Simulation summary

DFT-r2SCAN predicts that Zr3O in P6322 has a width of the photon-energy interval showing hyperbolic behaviour of 0.00 eV, a metric chroma (C*) of 3, a L* colour parameter of 77.9, a redness (a*) of -3, a colour coordinate b* of 0.0 and a lowest plasma energy ħω_p over all polarisations of 1.86 eV. DFT-r2SCAN gives SrPd4As2 in Cmmm, No. 65 a r2SCAN logarithmically averaged phonon energy ħω_log of 7.4 meV, a λL (clean limit, r2SCAN) of 62 nm, a ξ_clean (r²SCAN) of 168 nm, a spread of SC gap Δ(k) over the FS, r2SCAN of 72 % and an electron–phonon coupling constant times mean square phonon energy in r2SCAN of 90 meV².